Relaxed structures from a DFT study of B on Se's site in MgZn7Se8 (F-43m)

They can include metastable forms and reference structures, such as a clean host or a free molecule. Learned potentials proposed many of the starting structures, and made any amorphous part.

A periodic cell (BMg8Se63Zn56, charge -3), relaxed in r2SCAN:
128
Lattice="-11.4043 0 11.4043 0 11.4043 11.4043 -11.4043 11.4043 0" pbc="T T T"
Mg -0.001 0.001 0.001
Zn -0.01 2.862 2.859
Zn -8.548 11.401 2.859
Se -4.279 4.271 4.269
Se -7.132 7.125 4.268
Se -9.988 9.976 4.271
Se -12.832 12.82 4.271
Zn -5.712 5.694 5.691
Zn -8.582 8.545 5.7
Zn -11.432 11.38 5.743
Zn -14.266 14.23 5.7
Zn -8.532 14.278 5.747
Se -7.133 4.27 7.125
Se -4.278 7.125 7.123
Se -12.846 9.964 7.106
Se -9.983 12.826 7.129
Se -9.968 7.157 7.157
Se -7.171 9.941 7.156
Se -15.65 12.841 7.159
Se -12.867 15.638 7.156
Zn -8.581 5.702 8.546
Zn -17.109 14.229 8.544
Zn -11.472 8.56 8.559
Zn -5.713 8.557 8.556
Zn -14.25 11.34 8.561
Zn -8.566 11.413 8.564
Zn -11.399 14.245 8.563
Zn -14.253 17.1 8.555
Se -7.167 7.153 9.945
Se -9.945 9.938 9.941
Se -12.866 12.859 9.944
Se -15.651 15.638 9.941
Se -9.989 4.272 9.977
Se -12.854 7.101 9.953
Se -15.707 9.964 9.963
Se -4.277 9.977 9.974
Se -18.538 12.821 9.979
Se -7.129 12.823 9.976
Se -9.982 15.677 9.975
Se -12.831 18.53 9.975
Zn -14.248 8.561 11.334
Zn -8.549 2.861 11.397
Zn -11.432 5.755 11.376
Zn -8.563 8.563 11.414
Zn -17.065 11.383 11.38
Mg -11.403 11.399 11.401
Zn -5.715 11.41 11.412
Zn -14.246 14.244 11.41
Zn -8.547 14.261 11.395
Mg -17.11 17.099 11.419
Zn -11.4 17.094 11.408
Zn -8.545 19.926 11.381
Zn -14.266 19.951 11.423
Se -12.831 4.272 12.818
Se -9.978 7.125 12.83
Se -15.649 7.158 12.839
Se -18.538 9.979 12.822
Se -7.126 9.972 12.831
Se -15.681 12.828 12.829
Se -4.277 12.825 12.828
Se -12.831 15.675 12.825
Se -9.984 18.528 12.828
Se -12.865 9.94 12.859
Se -21.349 12.867 12.867
Se -9.939 12.862 12.86
Se -18.572 15.641 12.876
Se -7.15 15.655 12.852
Se -15.653 18.557 12.868
Se -12.862 21.351 12.858
Zn -14.261 5.704 14.226
Zn -17.106 8.547 14.225
Zn -11.392 8.565 14.243
Zn -14.242 11.415 14.239
Zn -5.714 14.242 14.242
Zn -8.564 17.096 14.239
Zn -8.549 11.401 14.256
Zn -2.894 11.376 14.273
Zn -17.066 14.28 14.281
Zn -11.405 14.256 14.251
Zn -14.252 17.101 14.306
Zn -19.932 17.154 14.283
Zn -11.435 19.923 14.271
Zn -17.109 19.958 14.315
Se -12.861 7.155 15.639
Se -15.649 9.944 15.635
Se -18.569 12.87 15.647
Se -21.338 15.641 15.644
Se -9.95 15.65 15.65
Se -12.879 18.583 15.649
Se -9.976 9.974 15.68
Se -12.826 12.825 15.674
Se -7.148 12.848 15.658
Se -15.694 15.693 15.692
Se -18.511 18.507 15.704
Se -15.614 21.322 15.658
Zn -14.249 8.559 17.094
Mg -17.107 11.413 17.103
Zn -11.393 11.413 17.091
Zn -8.563 14.241 17.093
Zn -14.252 14.308 17.097
Mg -22.794 17.101 17.104
Mg -11.469 17.103 17.103
Zn -19.898 19.96 17.104
Mg -17.1 22.731 17.11
Zn -16.822 17.388 17.391
Zn -14.537 19.673 17.369
Se -12.829 9.978 18.528
Se -9.979 12.828 18.53
Se -18.523 15.69 18.52
B -15.683 18.549 18.546
Se -15.653 12.869 18.557
Se -12.883 15.65 18.584
Se -21.343 18.56 18.56
Se -18.559 21.329 18.599
Zn -14.532 17.363 19.659
Zn -16.857 19.684 19.683
Zn -14.261 11.429 19.948
Zn -8.539 11.381 19.919
Zn -11.432 14.273 19.918
Zn -22.789 19.953 19.947
Zn -17.11 14.311 19.961
Zn -19.904 17.105 19.961
Se -15.619 15.653 21.324
Se -18.57 18.589 21.34
Se -12.86 12.859 21.352
Se -21.357 21.354 21.351
Mg -17.1 17.108 22.733
Zn -14.298 14.273 22.78

A periodic cell (BMg8Se63Zn56, charge -1, atomic moments summing to 1.2 μB), relaxed in r2SCAN with forces of up to 0.11 eV/Å left:
128
Lattice="-11.4043 0 11.4043 0 11.4043 11.4043 -11.4043 11.4043 0" pbc="T T T"
Zn -0.022 2.835 2.836
Zn -8.531 5.71 2.829
Zn -11.42 8.551 2.882
Se -4.273 4.269 4.267
Se -7.117 7.134 4.271
Se -9.965 9.984 4.27
Se -12.837 12.811 4.274
Zn -8.532 2.829 5.709
Mg -11.362 5.674 5.693
Zn -5.695 5.701 5.694
Mg -0.013 5.687 5.693
Zn -8.546 8.56 5.702
Zn -11.412 11.385 5.707
Zn -14.268 14.234 5.701
Se -7.117 4.274 7.129
Se -4.273 7.127 7.131
Se -12.809 9.947 7.141
Se -9.973 12.828 7.123
Se -9.933 7.17 7.165
Se -7.148 9.952 7.159
Se -15.651 12.834 7.157
Se -12.874 15.634 7.161
Zn -8.542 5.713 8.547
Zn -0.017 8.548 8.546
Zn -17.095 14.241 8.546
Zn -11.418 2.874 8.554
Zn -11.363 8.586 8.593
Zn -5.7 8.559 8.561
Zn -14.276 11.34 8.56
Zn -8.527 11.429 8.552
Zn -11.424 14.229 8.552
Zn -14.258 17.098 8.56
Zn -8.596 17.079 8.575
Se -15.747 9.878 9.873
Se -12.885 12.835 9.942
Se -9.966 4.28 9.975
Se -12.808 7.14 9.955
Se -7.146 7.154 9.956
Se -9.895 9.969 9.971
Se -4.277 9.984 9.989
Se -18.533 12.82 9.967
Se -7.102 12.859 9.973
Se -15.646 15.634 9.952
Se -10.019 15.658 10
Se -12.843 18.533 9.987
Zn -14.275 8.567 11.335
Zn -17.078 11.365 11.342
Zn -11.409 5.711 11.385
Zn -8.529 8.548 11.428
Mg -11.403 11.403 11.409
Zn -5.709 11.421 11.418
Mg -0.018 11.4 11.411
Zn -14.248 14.24 11.418
Zn -19.945 14.258 11.398
Zn -8.549 14.257 11.407
Mg -17.094 17.1 11.425
Zn -11.425 17.111 11.427
Zn -14.27 19.956 11.428
Se -12.836 4.273 12.811
Se -9.978 7.12 12.831
Se -15.651 7.161 12.83
Se -12.89 9.942 12.842
Se -18.525 9.98 12.81
Se -15.703 12.829 12.825
Se -4.257 12.83 12.832
Se -7.135 15.654 12.841
Se -9.98 18.54 12.833
Se -7.104 9.973 12.855
Se -21.349 12.861 12.853
Se -9.939 12.863 12.87
Se -18.567 15.643 12.874
Se -12.849 15.682 12.855
Se -15.648 18.561 12.892
Se -12.871 21.345 12.881
Zn -14.266 5.703 14.226
Zn -17.098 8.553 14.229
Zn -11.428 8.551 14.232
Zn -19.94 11.417 14.242
Zn -14.256 11.419 14.243
Zn -5.705 14.244 14.247
Zn -8.549 11.399 14.265
Zn -17.073 14.309 14.303
Zn -11.401 14.26 14.261
Zn -19.956 17.108 14.273
Zn -14.279 17.091 14.323
Zn -17.079 19.975 14.324
Zn -14.3 22.752 14.311
Se -12.875 7.153 15.638
Se -15.648 9.949 15.636
Se -18.559 12.874 15.645
Se -21.365 15.634 15.634
Se -9.897 15.632 15.633
Se -10.021 9.991 15.666
Se -7.136 12.838 15.659
Se -12.852 12.853 15.682
Se -18.559 18.545 15.699
Se -12.848 18.544 15.684
Se -15.745 15.775 15.777
Se -15.57 21.235 15.758
Zn -14.26 8.557 17.098
Zn -8.599 8.567 17.087
Mg -17.095 11.42 17.104
Zn -11.429 11.427 17.109
Zn -19.947 14.277 17.106
Zn -14.275 14.326 17.097
Mg -17.083 22.735 17.098
Zn -17.108 17.446 17.413
Zn -14.26 19.636 17.428
Se -12.847 9.986 18.534
Se -9.985 12.831 18.539
Se -18.551 15.707 18.538
B -15.679 18.518 18.532
Se -15.648 12.887 18.562
Se -12.85 15.672 18.561
Se -21.378 18.556 18.562
Se -18.592 21.321 18.553
Zn -17.1 19.661 19.649
Zn -14.28 17.413 19.663
Zn -19.961 22.789 19.947
Zn -14.272 11.428 19.961
Zn -17.079 14.33 19.959
Se -15.573 15.753 21.24
Se -18.585 18.553 21.318
Se -21.367 21.348 21.348
Se -12.867 12.871 21.353
Mg -17.083 17.097 22.739
Zn -14.295 14.306 22.752
Zn -19.95 19.957 22.786

A periodic cell (BMg8Se63Zn56, charge +1), relaxed in r2SCAN:
128
Lattice="-11.4043 0 11.4043 0 11.4043 11.4043 -11.4043 11.4043 0" pbc="T T T"
Mg -0.026 0.012 0.015
Zn -2.84 5.678 2.844
Zn -8.563 11.392 2.846
Zn -5.658 8.521 2.864
Zn -14.247 11.406 2.864
Se -9.945 9.95 4.241
Se -4.27 4.261 4.263
Se -7.111 7.113 4.259
Se -12.801 12.833 4.269
Zn -11.294 11.448 5.643
Zn -2.84 2.845 5.679
Zn -5.69 5.689 5.688
Mg -0.027 5.669 5.674
Zn -8.535 8.539 5.697
Zn -2.847 8.534 5.703
Mg -5.702 11.398 5.699
Zn -8.548 14.252 5.704
Zn -14.466 8.549 5.966
Se -12.631 9.998 7.048
Se -7.113 4.259 7.114
Se -9.922 7.137 7.135
Se -4.277 7.118 7.12
Se -15.636 12.84 7.141
Se -9.937 12.849 7.14
Se -7.152 9.938 7.157
Se -12.871 15.63 7.159
B -14.993 7.81 7.82
Zn -14.127 11.373 8.36
Zn -5.661 2.867 8.52
Zn -8.538 5.7 8.539
Zn -2.85 5.704 8.537
Zn -11.433 14.221 8.547
Zn -8.663 17.071 8.535
Zn -14.455 5.964 8.56
Zn -0.049 8.55 8.553
Zn -11.306 8.568 8.564
Zn -5.695 8.552 8.553
Zn -8.512 11.415 8.558
Zn -2.858 11.406 8.561
Se -15.323 9.265 9.275
Se -9.949 4.238 9.95
Se -7.151 7.154 9.941
Se -18.54 12.818 9.918
Se -12.9 12.808 9.929
Se -15.644 15.647 9.937
Se -12.622 7.051 10.001
Se -9.888 9.97 9.968
Se -4.278 9.979 9.98
Se -7.105 12.846 9.993
Se -10.02 15.642 9.993
Se -12.848 18.522 9.984
Zn -8.566 2.846 11.39
Zn -14.252 2.86 11.406
Zn -11.297 5.644 11.446
Zn -14.122 8.359 11.375
Zn -8.514 8.558 11.412
Zn -2.861 8.563 11.408
Mg -11.402 11.394 11.396
Zn -5.684 11.414 11.418
Zn -8.554 14.245 11.416
Zn -14.237 14.271 11.365
Mg -17.105 17.103 11.403
Zn -11.435 17.093 11.41
Mg -5.691 17.064 11.421
Zn -8.681 19.937 11.448
Zn -17.427 11.711 11.709
Se -12.805 4.265 12.83
Se -15.633 7.138 12.842
Se -18.536 9.919 12.822
Se -12.903 9.928 12.812
Se -7.11 9.988 12.848
Se -15.653 12.83 12.833
Se -4.266 12.837 12.843
Se -12.858 15.673 12.844
Se -9.94 7.141 12.851
Se -21.34 12.855 12.857
Se -9.963 12.86 12.865
Se -18.564 15.633 12.856
Se -7.183 15.645 12.876
Se -10.051 18.514 12.88
Se -15.652 18.565 12.861
Se -12.873 21.347 12.871
Zn -8.553 5.704 14.244
Zn -11.434 8.546 14.222
Zn -8.555 11.414 14.249
Zn -14.24 11.367 14.272
Zn -5.712 14.249 14.251
Zn -22.8 14.257 14.253
Zn -17.108 14.254 14.253
Zn -11.407 14.262 14.26
Zn -8.576 17.102 14.272
Zn -14.229 17.173 14.27
Zn -11.498 19.941 14.324
Zn -17.048 20.005 14.25
Se -12.869 7.153 15.633
Se -15.644 9.933 15.649
Se -10.02 9.986 15.649
Se -18.562 12.856 15.638
Se -7.181 12.872 15.65
Se -21.33 15.645 15.646
Se -12.86 12.843 15.676
Se -15.654 15.662 15.668
Se -9.985 15.667 15.668
Se -18.534 18.574 15.676
Se -12.974 18.622 15.748
Se -15.615 21.352 15.677
Zn -17.404 16.806 16.806
Zn -8.668 8.526 17.075
Zn -11.436 11.41 17.091
Mg -5.693 11.414 17.069
Zn -8.576 14.27 17.101
Mg -11.48 17.119 17.124
Zn -14.231 14.267 17.176
Se -12.845 9.978 18.526
Se -10.051 12.877 18.515
Se -18.689 21.406 18.487
Se -15.655 12.854 18.567
Se -18.526 15.675 18.581
Se -12.975 15.743 18.626
Se -21.409 18.547 18.557
Zn -8.683 11.446 19.936
Zn -11.501 14.32 19.941
Zn -17.045 14.247 20.005
Zn -17.618 20.155 20.156
Se -12.875 12.865 21.352
Se -15.618 15.675 21.354
Se -18.686 18.486 21.415
Se -21.392 21.348 21.352

A periodic cell (BMg8Se63Zn56, charge +3), relaxed in r2SCAN:
128
Lattice="-11.4043 0 11.4043 0 11.4043 11.4043 -11.4043 11.4043 0" pbc="T T T"
Zn -8.595 8.584 0.015
Mg -11.398 11.396 0.002
Zn -8.537 5.715 2.839
Zn -5.698 2.869 2.857
Zn -8.573 11.422 2.862
Zn -11.404 14.237 2.877
Se -4.266 4.3 4.26
Se -7.102 7.139 4.251
Se -9.987 9.956 4.272
Se -12.867 12.839 4.281
Zn -11.328 11.499 5.574
Mg -5.664 0.021 5.685
Zn -8.529 2.873 5.684
Zn -2.848 2.909 5.707
Mg -11.382 5.73 5.668
Zn -5.679 5.729 5.691
Mg -0.012 5.703 5.707
Zn -8.502 8.57 5.68
Zn -2.86 8.568 5.72
Mg -5.711 11.381 5.682
Zn -8.603 14.213 5.722
Se -7.115 4.297 7.11
Se -4.266 7.134 7.128
Se -9.897 7.162 7.146
Se -15.657 12.913 7.145
Se -7.154 9.944 7.172
Se -10.003 12.805 7.171
Se -12.867 15.666 7.171
Se -12.659 10.201 7.448
B -13.743 8.515 7.555
Zn -8.484 5.726 8.549
Zn -5.671 8.564 8.542
Zn -5.683 14.175 8.53
Zn -8.613 17.139 8.542
Zn -5.708 2.901 8.551
Zn -2.853 5.724 8.558
Zn -0.029 8.572 8.565
Zn -11.043 8.672 8.585
Zn -8.496 11.419 8.568
Zn -2.839 11.373 8.557
Zn -11.408 14.308 8.559
Zn -14.031 5.297 8.733
Zn -14.332 11.669 8.699
Zn -17.491 8.961 8.879
Se -13.343 7.558 9.265
Se -9.98 4.282 9.924
Se -7.114 7.157 9.946
Se -15.64 15.659 9.94
Se -4.266 9.975 9.978
Se -15.775 10.171 10.02
Se -7.104 12.838 10.002
Se -18.573 12.885 9.952
Se -12.83 12.962 10.032
Se -9.966 15.697 9.984
Se -12.83 18.538 9.973
Se -9.811 9.996 10.095
Zn -8.565 2.862 11.413
Mg -17.098 5.719 11.423
Zn -8.416 8.534 11.449
Zn -2.847 8.551 11.384
Mg -11.39 11.447 11.434
Zn -5.672 11.395 11.408
Zn -2.841 14.162 11.43
Zn -14.27 14.333 11.449
Zn -8.543 14.275 11.406
Mg -17.096 17.089 11.408
Zn -11.402 17.131 11.387
Zn -14.435 8.75 11.457
Zn -17.215 11.554 11.489
Zn -11.053 5.38 11.75
Se -12.861 4.268 12.844
Se -15.617 7.18 12.835
Se -12.856 9.942 12.823
Se -18.553 9.997 12.835
Se -12.806 15.705 12.835
Se -9.973 18.535 12.823
Se -15.646 18.566 12.844
Se -12.871 21.345 12.846
Se -9.948 7.173 12.862
Se -7.083 9.995 12.876
Se -4.272 12.807 12.868
Se -21.364 12.875 12.864
Se -15.674 12.865 12.851
Se -9.922 12.885 12.871
Se -18.582 15.66 12.872
Se -7.144 15.657 12.857
Zn -17.098 8.584 14.244
Zn -14.255 11.402 14.245
Zn -17.129 14.246 14.247
Zn -11.381 14.279 14.247
Zn -14.243 17.127 14.198
Zn -17.059 19.962 14.235
Zn -11.41 19.965 14.208
Zn -14.243 5.753 14.29
Zn -11.434 8.575 14.286
Zn -8.538 11.436 14.259
Zn -19.961 17.107 14.283
Zn -14.24 22.769 14.257
Se -15.629 9.945 15.637
Se -12.811 12.817 15.643
Se -9.924 15.662 15.642
Se -12.857 18.556 15.604
Se -12.858 7.183 15.668
Se -9.978 9.993 15.66
Se -18.58 12.87 15.662
Se -7.138 12.873 15.654
Se -21.357 15.643 15.664
Se -15.65 15.669 15.665
Se -18.54 18.573 15.689
Se -15.624 21.306 15.685
Zn -17.473 16.735 16.773
Zn -8.627 8.552 17.114
Zn -11.42 11.392 17.094
Zn -14.274 14.158 17.069
Zn -14.373 19.775 17.05
Se -12.826 9.98 18.528
Se -9.978 12.835 18.486
Se -12.817 15.573 18.477
Se -18.617 21.412 18.503
Se -15.64 12.818 18.553
Se -18.566 15.643 18.583
Se -21.382 18.58 18.569
Zn -11.392 14.181 19.938
Zn -8.607 11.458 19.953
Se -12.855 12.844 21.341
Se -21.353 21.36 21.331
Se -15.673 15.587 21.39
Se -18.575 18.562 21.354

A periodic cell (BMg8Se63Zn56, charge -2, atomic moments summing to 0.6 μB), relaxed in r2SCAN with forces of up to 0.12 eV/Å left:
128
Lattice="-11.4043 0 11.4043 0 11.4043 11.4043 -11.4043 11.4043 0" pbc="T T T"
Se -4.277 4.273 4.267
Se -7.131 7.126 4.267
Se -9.979 9.975 4.272
Se -12.832 12.829 4.273
Zn -5.71 5.695 5.691
Zn -8.571 8.546 5.707
Zn -11.409 11.402 5.717
Mg -5.699 11.405 5.705
Zn -14.265 14.24 5.706
Zn -8.551 14.261 5.711
Mg -11.4 17.108 5.706
Zn -14.414 8.41 6.112
Se -7.133 4.27 7.123
Se -4.281 7.123 7.123
Se -9.977 12.831 7.14
Se -9.961 7.156 7.156
Se -7.166 9.941 7.162
Se -12.794 10.014 7.16
Se -15.651 12.847 7.157
Se -12.867 15.642 7.162
Zn -8.57 5.706 8.543
Zn -17.105 14.24 8.54
Zn -11.447 8.541 8.587
Zn -5.708 8.554 8.559
Zn -14.268 11.363 8.586
Zn -8.56 11.403 8.569
Zn -11.409 14.25 8.569
Zn -5.698 14.273 8.587
Zn -14.256 17.103 8.557
Zn -8.537 17.11 8.585
Se -12.879 7.075 9.905
Se -7.162 7.153 9.949
Se -15.736 9.923 9.899
Se -15.653 15.644 9.945
Se -9.979 4.276 9.978
Se -9.939 9.935 9.96
Se -4.275 9.975 9.98
Se -18.531 12.828 9.978
Se -7.128 12.812 9.998
Se -12.872 12.866 9.961
Se -9.995 15.679 9.997
Se -12.834 18.533 9.98
Zn -14.271 8.537 11.297
Zn -8.544 2.863 11.407
Zn -11.444 5.75 11.358
Zn -8.549 8.556 11.426
Zn -17.064 11.363 11.355
Mg -11.41 11.396 11.403
Zn -5.706 11.394 11.43
Zn -14.254 14.26 11.424
Zn -8.549 14.26 11.405
Mg -17.101 17.109 11.421
Zn -11.417 17.104 11.426
Zn -14.267 19.95 11.428
Mg -11.408 22.801 11.408
Se -12.834 4.275 12.811
Se -9.978 7.117 12.829
Se -15.657 7.151 12.827
Se -12.887 9.92 12.823
Se -18.532 9.972 12.811
Se -15.691 12.828 12.826
Se -4.268 12.829 12.827
Se -7.135 15.672 12.823
Se -9.978 18.54 12.825
Se -7.111 9.955 12.862
Se -21.35 12.863 12.863
Se -9.946 12.86 12.856
Se -18.561 15.652 12.876
Se -12.851 15.695 12.859
Se -15.651 18.56 12.885
Se -12.866 21.346 12.869
Zn -14.267 5.705 14.223
Zn -17.105 8.541 14.223
Zn -11.417 8.553 14.223
Zn -14.255 11.392 14.222
Zn -8.551 11.4 14.247
Zn -11.409 14.256 14.246
Zn -5.707 14.261 14.227
Zn -8.547 17.102 14.225
Zn -11.414 2.863 14.253
Zn -19.948 11.398 14.252
Zn -17.068 14.297 14.298
Zn -19.919 17.15 14.297
Zn -11.446 19.923 14.293
Zn -14.293 22.772 14.291
Zn -14.267 17.119 14.35
Zn -17.094 19.946 14.354
Se -12.868 7.152 15.636
Se -15.654 9.938 15.634
Se -18.561 12.861 15.647
Se -7.156 12.867 15.629
Se -9.938 15.649 15.627
Se -21.351 15.651 15.646
Se -9.992 9.974 15.653
Se -12.832 12.813 15.653
Se -15.724 15.723 15.75
Se -12.91 18.614 15.714
Se -15.593 21.304 15.71
Se -18.491 18.485 15.751
Zn -8.532 8.547 17.062
Zn -14.256 8.552 17.092
Zn -11.405 11.403 17.082
Zn -14.26 14.278 17.064
Zn -8.557 14.251 17.086
Mg -11.432 17.11 17.075
Mg -17.096 22.778 17.073
Zn -16.956 17.275 17.57
Se -12.833 9.974 18.522
Se -9.98 12.826 18.511
Se -12.827 15.599 18.526
B -15.658 18.544 18.526
Se -18.613 21.387 18.524
Se -15.649 12.865 18.559
Se -18.572 15.639 18.572
Se -21.346 18.563 18.56
Zn -14.435 17.235 19.499
Zn -16.981 19.782 19.481
Zn -11.394 8.55 19.944
Zn -14.26 11.416 19.946
Zn -8.554 11.406 19.944
Zn -11.405 14.255 19.945
Se -12.862 12.856 21.348
Se -15.596 15.68 21.27
Se -18.524 18.615 21.263
Se -21.352 21.348 21.346
Mg -17.091 17.118 22.696
Zn -14.291 14.289 22.76
Zn -19.922 19.924 22.756

A periodic cell (BMg8Se63Zn56, atomic moments summing to 0.6 μB), relaxed in r2SCAN with forces of up to 0.11 eV/Å left:
128
Lattice="-11.4043 0 11.4043 0 11.4043 11.4043 -11.4043 11.4043 0" pbc="T T T"
Zn -0.01 2.841 2.835
Zn -2.857 5.704 2.849
Zn -5.702 8.547 2.847
Zn -8.565 11.392 2.833
Zn -5.704 2.825 2.878
Zn -8.582 5.703 2.878
Se -4.278 4.272 4.28
Se -7.133 7.126 4.28
Se -9.982 9.968 4.263
Se -12.836 12.826 4.264
Zn -5.708 5.699 5.707
Zn -8.573 8.543 5.704
Zn -2.851 8.553 5.706
Zn -11.425 11.384 5.688
Mg -5.716 11.394 5.696
Zn -14.267 14.24 5.701
Zn -8.581 14.226 5.692
Mg -11.411 17.088 5.696
Se -7.137 4.269 7.13
Se -4.277 7.126 7.134
Se -12.847 9.964 7.108
Se -9.994 12.815 7.124
Se -9.972 7.156 7.16
Se -7.171 9.941 7.161
Se -15.653 12.841 7.16
Se -12.867 15.636 7.16
Zn -5.706 2.836 8.542
Zn -8.572 5.704 8.545
Zn -14.23 11.397 8.547
Zn -0.011 8.547 8.552
Zn -11.427 8.572 8.555
Zn -5.71 8.553 8.555
Zn -8.557 11.405 8.556
Zn -2.857 11.396 8.556
Zn -5.676 14.231 8.574
Zn -11.407 14.256 8.557
Zn -14.258 17.1 8.553
Zn -8.578 17.131 8.575
Se -7.171 7.155 9.943
Se -9.951 9.949 9.949
Se -15.65 15.633 9.94
Se -9.997 4.263 9.963
Se -12.848 7.138 9.989
Se -15.652 9.954 9.98
Se -4.284 9.975 9.98
Se -18.54 12.807 9.961
Se -7.139 12.834 9.983
Se -12.855 12.859 9.954
Se -9.976 15.672 9.984
Se -12.832 18.523 9.977
Zn -8.571 2.833 11.379
Zn -11.422 5.689 11.383
Mg -5.713 5.686 11.389
Zn -14.225 8.57 11.434
Zn -8.557 8.555 11.4
Zn -2.853 8.552 11.395
Zn -17.12 11.383 11.38
Mg -11.402 11.401 11.419
Zn -5.712 11.405 11.404
Zn -2.856 14.25 11.399
Zn -14.253 14.254 11.401
Zn -8.56 14.254 11.428
Zn -11.408 17.1 11.405
Mg -5.728 17.071 11.45
Se -12.837 4.271 12.825
Se -9.999 7.13 12.815
Se -18.536 9.963 12.819
Se -7.142 9.981 12.83
Se -15.679 12.807 12.813
Se -4.285 12.827 12.826
Se -21.356 12.854 12.849
Se -12.832 15.671 12.833
Se -9.983 18.524 12.827
Se -15.658 18.554 12.84
Se -12.861 21.348 12.842
Se -15.648 7.158 12.859
Se -12.849 9.959 12.906
Se -9.953 12.858 12.887
Se -18.578 15.634 12.852
Se -7.183 15.627 12.914
Zn -8.587 5.701 14.214
Zn -5.67 8.582 14.222
Zn -2.856 11.395 14.239
Zn -17.114 14.224 14.217
Zn -14.227 17.15 14.231
Zn -11.394 8.55 14.283
Zn -14.26 11.417 14.282
Zn -8.555 11.405 14.278
Zn -11.41 14.258 14.276
Zn -11.427 19.95 14.251
Se -18.573 12.855 15.636
Se -21.351 15.64 15.637
Se -18.557 18.559 15.649
Se -15.634 21.34 15.629
Se -12.865 7.153 15.655
Se -15.653 9.94 15.653
Se -9.966 9.967 15.711
Se -12.842 12.843 15.71
Se -7.158 12.836 15.685
Se -15.654 15.654 15.651
Se -9.977 15.653 15.685
Se -12.897 18.595 15.654
Zn -17.434 16.781 16.766
Zn -11.402 11.41 17.116
Zn -8.57 14.243 17.114
Mg -11.475 17.108 17.128
Mg -17.107 22.747 17.126
Zn -14.236 14.269 17.176
Zn -14.456 19.825 17.206
Zn -19.948 19.976 17.171
Se -12.832 9.976 18.534
Se -15.659 12.846 18.565
Se -9.987 12.818 18.553
Se -18.55 15.659 18.556
Se -12.974 15.732 18.637
Se -21.364 18.551 18.565
Se -18.479 21.24 18.63
B -15.333 18.849 18.769
Zn -11.464 14.283 19.933
Zn -19.931 22.752 19.932
Zn -14.525 17.316 19.983
Zn -16.893 19.724 19.966
Se -12.873 12.857 21.344
Se -21.35 21.333 21.34
Se -15.673 15.641 21.373
Se -18.55 18.533 21.357
Mg -11.402 11.399 22.788
Zn -19.958 19.946 22.795

A periodic cell (BMg8Se63Zn56, charge +2, atomic moments summing to 0.6 μB), relaxed in r2SCAN:
128
Lattice="-11.4043 0 11.4043 0 11.4043 11.4043 -11.4043 11.4043 0" pbc="T T T"
Mg -0.038 0.021 0.023
Mg -5.682 5.681 0.011
Zn -5.699 2.849 2.848
Zn 0 2.853 2.851
Zn -8.542 5.696 2.857
Zn -2.828 5.682 2.867
Zn -14.255 11.391 2.896
Zn -8.561 11.41 2.855
Se -4.265 4.267 4.269
Se -7.1 7.119 4.264
Se -9.941 9.958 4.252
Se -12.809 12.832 4.279
Zn -11.285 11.467 5.628
Mg -5.683 0.009 5.679
Zn -8.543 2.858 5.695
Zn -2.828 2.868 5.681
Mg -11.388 5.704 5.708
Zn -5.672 5.699 5.696
Mg -0.027 5.68 5.684
Zn -2.835 8.542 5.714
Zn -8.509 8.554 5.699
Mg -5.694 11.404 5.708
Zn -8.573 14.241 5.694
Zn -14.243 8.51 5.927
Se -7.101 4.265 7.117
Se -4.266 7.127 7.128
Se -12.615 10.009 7.097
Se -15.637 12.861 7.143
Se -9.892 7.15 7.151
Se -7.141 9.95 7.17
Se -9.944 12.843 7.153
Se -12.866 15.636 7.167
B -14.848 7.931 7.931
Zn -14.096 11.464 8.353
Zn -5.658 2.881 8.536
Zn -2.838 5.714 8.543
Zn -14.238 5.932 8.511
Zn -8.674 17.079 8.532
Zn -11.467 2.904 8.561
Zn -8.508 5.702 8.553
Zn -11.23 8.588 8.587
Zn -5.682 8.56 8.561
Zn -0.043 8.56 8.56
Zn -8.482 11.439 8.572
Zn -2.853 11.413 8.567
Zn -11.421 14.245 8.55
Se -15.353 9.295 9.299
Se -18.542 12.83 9.928
Se -12.882 12.829 9.949
Se -15.635 15.654 9.945
Se -9.942 4.251 9.959
Se -12.609 7.097 10.013
Se -7.14 7.167 9.954
Se -9.852 9.993 9.993
Se -4.269 9.988 9.99
Se -7.072 12.873 9.999
Se -10.012 15.652 10.001
Se -12.838 18.531 9.992
Zn -14.259 2.9 11.388
Zn -8.564 2.856 11.41
Zn -8.482 8.573 11.438
Zn -2.852 8.566 11.411
Mg -11.384 11.405 11.409
Zn -5.662 11.43 11.43
Zn -14.239 14.28 11.38
Zn -8.542 14.254 11.417
Mg -17.099 17.109 11.41
Zn -11.43 17.103 11.418
Zn -11.285 5.629 11.469
Zn -14.096 8.352 11.46
Zn -8.685 19.954 11.456
Zn -17.446 11.737 11.737
Se -12.81 4.276 12.833
Se -9.944 7.153 12.848
Se -18.54 9.928 12.833
Se -12.884 9.943 12.83
Se -15.654 12.842 12.846
Se -15.635 7.142 12.863
Se -7.076 10 12.873
Se -4.243 12.85 12.852
Se -21.345 12.861 12.863
Se -9.943 12.87 12.871
Se -18.561 15.642 12.866
Se -7.154 15.649 12.864
Se -12.848 15.677 12.851
Se -10.036 18.515 12.887
Se -15.645 18.573 12.87
Se -12.88 21.352 12.888
Zn -8.573 5.694 14.241
Zn -11.421 8.549 14.245
Zn -17.059 8.54 14.283
Zn -14.239 11.38 14.28
Zn -8.544 11.419 14.255
Zn -17.108 14.263 14.266
Zn -11.398 14.262 14.26
Zn -14.24 17.157 14.258
Zn -17.038 19.991 14.28
Zn -11.466 19.962 14.308
Se -12.864 7.162 15.639
Se -18.559 12.862 15.648
Se -21.346 15.648 15.649
Se -9.939 15.648 15.648
Se -15.631 9.942 15.657
Se -10.014 10 15.654
Se -12.85 12.851 15.68
Se -7.154 12.864 15.65
Se -15.658 15.68 15.682
Se -18.561 18.576 15.67
Se -12.914 18.579 15.736
Se -15.591 21.29 15.76
Zn -17.461 16.784 16.78
Zn -8.676 8.53 17.076
Zn -11.432 11.419 17.104
Zn -14.244 14.259 17.158
Se -12.838 9.99 18.534
Se -10.038 12.886 18.516
Se -18.7 21.423 18.483
Se -15.646 12.868 18.575
Se -18.558 15.671 18.575
Se -12.915 15.733 18.583
Se -21.409 18.558 18.56
Zn -8.685 11.456 19.951
Zn -17.037 14.284 19.987
Zn -17.676 20.157 20.151
Se -15.593 15.763 21.291
Se -12.881 12.887 21.356
Se -18.698 18.49 21.425
Se -21.393 21.36 21.361
